Computed values

* Al(CH3CH(CH2)CH3)2(dmap) adsorbed on Al-terminated Ni2Al3(10-11), dmap: 1-dimethylamino-2-propoxide: r²SCAN+rVV10//rev-vdW-DF2 (remark: the same calculation in rev-vdW-DF2 missed its lab check on binding energies) harmonic Gibbs free energy of adsorption at 10 Pa and 200 °C -0.53 eV, harmonic Gibbs free energy of adsorption at 10 Pa and 300 °C -0.21 eV, harmonic Gibbs free energy of adsorption at 10 Pa and 400 °C 0.10 eV